Calculated properties

crystal  space group  method  result
Cu2BaSb2  P4/nmm, No. 129  DFT (r2SCAN)  λ_ep 0.28; share of the total EPC constant due to the three lowest-frequency phonon branches 22 %; superconducting transition temperature 0.00 K; superconducting critical temperature T_c (anisotropic calculation) 0.00 K; Sommerfeld constant γ including the electron-phonon factor (1 + λ) 4.5 mJ/(K² mol of formula units); N_↑(E_F) + N_↓(E_F) 0.30 per eV per atom
InNiY  P-62m, No. 189  DFT (r2SCAN)  λ_ep 0.60; share of the total EPC constant due to the three lowest-frequency phonon branches 25 %; superconducting transition temperature 2.1 K; superconducting critical temperature T_c (anisotropic calculation) 2.4 K; Tc (McMillan) 2.4 K; Tc (Allen-Dynes) 2.4 K
Pt2Fe3  P4/mmm, No. 123  DFT (PBEsol)  EPC constant λ for minority-spin electrons 0.53; transport e-ph coupling strength of minority-spin electrons 0.60
MAX-phase GaTi2C  -  DFT (r2SCAN)  λ_ep 0.19; share of the total EPC constant due to the three lowest-frequency phonon branches 20 %; superconducting transition temperature 0.00 K; superconducting critical temperature T_c (anisotropic calculation) 0.00 K; Sommerfeld constant γ including the electron-phonon factor (1 + λ) 3.6 mJ/(K² mol of formula units); N_↑(E_F) + N_↓(E_F) 0.32 per eV per atom
Al4CoSc2Si2  I4/mmm, No. 139  DFT (r2SCAN)  λ_ep 0.16; share of the total EPC constant due to the three lowest-frequency phonon branches 13 %; superconducting transition temperature 0.00 K; superconducting critical temperature T_c (anisotropic calculation) 0.00 K; Sommerfeld constant γ including the electron-phonon factor (1 + λ) 5.5 mJ/(K² mol of formula units); N_↑(E_F) + N_↓(E_F) 0.22 per eV per atom
PdSrP  P6_3/mmc, No. 194  DFT (r2SCAN)  λ_ep 0.47; share of the total EPC constant due to the three lowest-frequency phonon branches 33 %; superconducting transition temperature 0.72 K; superconducting critical temperature T_c (anisotropic calculation) 1.1 K; Tc (McMillan) 0.83 K; Tc (Allen-Dynes) 0.84 K
Ti7TaC8  Fm-3m  PBEsol with spin–orbit coupling  λ_ep 0.29; share of the total EPC constant due to the three lowest-frequency phonon branches 11 %; superconducting transition temperature 0.00 K; superconducting critical temperature T_c (anisotropic calculation) 0.00 K; Sommerfeld constant γ including the electron-phonon factor (1 + λ) 9.2 mJ/(K² mol of formula units); N_↑(E_F) + N_↓(E_F) 0.19 per eV per atom
monoclinic Pt3Si  -  PBEsol with spin–orbit coupling  λ_ep 0.09; share of the total EPC constant due to the three lowest-frequency phonon branches 21 %; superconducting transition temperature 0.00 K; superconducting critical temperature T_c (anisotropic calculation) 0.00 K; Sommerfeld constant γ including the electron-phonon factor (1 + λ) 1.2 mJ/(K² mol of formula units); N_↑(E_F) + N_↓(E_F) 0.12 per eV per atom